| Compound | Space group | System | Theory | Result |
|---|---|---|---|---|
| β-HfMo2O8 | C2/c | -1% biaxial strain in the (001) plane | HSE06 | longest distance from Hf to its first shell of neighbours 2.276 Å; strain normal to the (001) plane 0.803 % |
| cotunnite HfO2 | Pnma | -1% uniaxial strain along [010] | r2SCAN | longest distance from Hf to its first shell of neighbours 2.540 Å; mean transverse strain 0.245 % |
| ZrSi2-type HfGe$_2$ | - | -0.75% equibiaxial strain in (001) | r2SCAN | longest distance from Hf to its first shell of neighbours 3.100 Å; strain normal to the (001) plane 0.484 % |
| K2PbHfTe4 | P2/m | at 2 GPa | HSE06 | longest distance from Hf to its first shell of neighbours 2.938 Å; change in volume -5.955 % |
| HfAl$_5$ | Cmmm | uniaxial strain ε = +1% along [001] | r2SCAN | longest distance from Hf to its first shell of neighbours 2.927 Å; mean transverse strain -0.388 % |
| HfZr$_2$Co$_3$Zn$_3$In$_3$ | Imm2 | +1.5% equibiaxial strain in (001) | r2SCAN | longest distance from Hf to its first shell of neighbours 2.746 Å; strain normal to the (001) plane -2.054 % |
| HfSe$_3$ | P2$_1$/m | uniaxial strain ε = +1.5% along [010] | r2SCAN+D3(BJ) | longest distance from Hf to its first shell of neighbours 2.870 Å; mean transverse strain -0.316 % |
| Hf$_2$ZrTiO$_8$ | Cmm2 | -2.4% equibiaxial strain in (001) | r2SCAN | longest distance from Hf to its first shell of neighbours 2.100 Å; strain normal to the (001) plane 1.673 % |
| HfZrO4 | Cmmm | +1% biaxial strain in the (100) plane | r2SCAN | longest distance from Hf to its first shell of neighbours 2.106 Å; strain normal to the (100) plane -0.402 % |